DFT results

formula & case & method & remark & decimal logarithm of the gas-phase pressure in bar at 25 °C & decimal logarithm of the gas-phase pressure in bar at 100 °C & decimal logarithm of the gas-phase pressure in bar at 400 °C \\
\hline
excess helium atom in a-Ti37Al27C36 & mean over cells, most stable site half filled in equilibrium with ideal He gas & PBEsol on rescaled r²SCAN geometries & not checked against measurements; a site's energy may be too low, if the glass itself settled; a cell of the glass isn't fully settled; a most stable site has a host atom moved to another place, and a lower one may have been missed; a learned potential made the glass & 29.9 & 25.1 & 16.6 \\